compound, symmetry, case, functional, remark, result
LaYPt2Ga2, P-3m1, "(01-12) surface, ending in Pt over Ga", r2SCAN, -, isotropic part of the surface stress tensor (positive for tension) 1.3 N/m
trigonal BaGaSnH, P3m1, "native hydrogen interstitial, in equilibrium with the phases into which the crystal would decompose", r2SCAN with HSE06 band edges, further charges may be stable, defect formation enthalpy with the Fermi energy at midgap 0.78 eV
BaAu2P4, Fddd, interstitial H, r2SCAN with HSE06 band edges, further charges may be stable, transition level ε(+/−) measured from the VBM 0.67 eV; transition level ε(+/−) measured down from the CBM 0.01 eV
Rh2O3(II)-type In2O3, -, zinc at the indium position, r2SCAN with HSE06 band edges, -, unpaired electron count at charge +2 1; unpaired electron count at charge +1 0.00; unpaired electron count at charge 0 1; unpaired electron count at charge -1 0.00
zircon-type ZrSiO4, -, aluminum at the silicon position next to phosphorus at the silicon position, HSE06, -, binding energy Eb (energy released on pairing) for Al_Si^{0} + P_Si^{+} -> (Al_Si-P_Si)^{+} 0.05 eV; binding energy Eb (energy released on pairing) for Al_Si^{-} + P_Si^{+} -> (Al_Si-P_Si)^{0} 0.26 eV; binding energy Eb (energy released on pairing) for Al_Si^{-} + P_Si^{-} -> (Al_Si-P_Si)^{2-} -0.17 eV
rhombohedral TlNdS2, R-3m, "nitrogen at the sulfur position, in the growth that favours it most", r2SCAN+rVV10 with HSE06 band edges, -, defect formation enthalpy with the Fermi energy at midgap 1.87 eV
tetragonal Hg2SnSiP4, I-4, "(001) slab, top layer half a plane of P, then HgSn, from the bulk band edges", HSE06, -, valence band maximum below the vacuum level 5.44 eV
orthorhombic Ga2GeO5, Cmcm, aluminum at the germanium position, r2SCAN with HSE06 band edges, further charges may be stable, unpaired electron count at charge +1 0.00; unpaired electron count at charge 0 1; unpaired electron count at charge -1 0.00